Computed values

IrSi(011) (Si termination, axes b < a < c) with a NO adlayer, 1.57 nm² cell by rev-vdW-DF2 (remark: the surface itself rearranges; lies above a mixture of thinner and denser layers in rev-vdW-DF2) → work function at a coverage of 8.9 per nm² 6.15 eV, q_Bader per adsorbate (average, 8.9 nm⁻²) -1.06 e, work function at a coverage of 9.5 per nm² 6.10 eV, q_Bader per adsorbate (average, 9.5 nm⁻²) -0.99 e
CH3C adlayer on the Ir(211) surface, 1.09 nm² cell by rev-vdW-DF2 → work function at a coverage of 0.9 per nm² 5.14 eV, q_Bader per adsorbate (average, 0.9 nm⁻²) -0.25 e, work function at a coverage of 2.7 per nm² 4.51 eV, q_Bader per adsorbate (average, 2.7 nm⁻²) -0.23 e, work function at a coverage of 3.7 per nm² 4.23 eV, q_Bader per adsorbate (average, 3.7 nm⁻²) -0.26 e
CH2CHCHCH2 adlayer on the Ru(0001) surface, 1.02 nm² cell by rev-vdW-DF2 → work function at a coverage of 1.0 per nm² 4.50 eV, q_Bader per adsorbate (average, 1.0 nm⁻²) -0.43 e, work function at a coverage of 2.0 per nm² 3.98 eV, q_Bader per adsorbate (average, 2.0 nm⁻²) -0.51 e, work function at a coverage of 2.9 per nm² 3.74 eV, q_Bader per adsorbate (average, 2.9 nm⁻²) -0.54 e
cubic Mo (molybdenum) (Im-3m), substrate-free layer, 1.1 nm thick, parallel to the (100) plane, 7 atomic layers, with 10.1 H atoms/nm² adsorbed in an ordered layer on the top face by PBEsol on rescaled r2SCAN geometries (remark: this method missed its lab check on elements' work functions) → average work function of the top and bottom surfaces 4.41 eV
pseudomorphic Ti overlayer on Pt(110), 3 monolayers by r2SCAN+rVV10 (remark: the program warned about an electronic state; the slab's magnetism may be an artefact) → electronic work function (EWF) 3.43 eV, min. distance, first deposited layer to substrate platinum atoms 2.64 Å, Bader partial charge per atom in the first layer 1.19 e, size of the outermost atomic layer's Hirshfeld spin moment, per atom 0.10 Bohr magnetons, d-band center of the top layer relative to the Fermi level 1.23 eV
N-terminated ε-TaN(10-11) covered with atomic tantalum, 1.12 nm² cell by rev-vdW-DF2 (remark: lies above a mixture of thinner and denser layers in rev-vdW-DF2) → work function at a coverage of 3.6 per nm² 3.92 eV, q_Bader per adsorbate (average, 3.6 nm⁻²) 0.40 e, work function at a coverage of 5.4 per nm² 3.79 eV, q_Bader per adsorbate (average, 5.4 nm⁻²) 0.29 e, work function at a coverage of 7.1 per nm² 4.06 eV, q_Bader per adsorbate (average, 7.1 nm⁻²) 0.38 e
cubic Al (aluminium) (Fm-3m), freestanding [100]-oriented nanowire, 0.45 nm in diameter,, 4 atoms per repeat by RPBE on rescaled r2SCAN geometries (remark: this method missed its lab check on elements' work functions; run without spin, though it may be magnetic) → workfunction ϕ 4.13 eV
cubic IrAl (Pm-3m), substrate-free layer, 1.95 nm thick, parallel to the (100) plane, 13 atomic layers, both faces Al-terminated by RPBE on rescaled r2SCAN geometries (remark: this method missed its lab check on elements' work functions; the relaxation wasn't fully converged) → workfunction ϕ 4.13 eV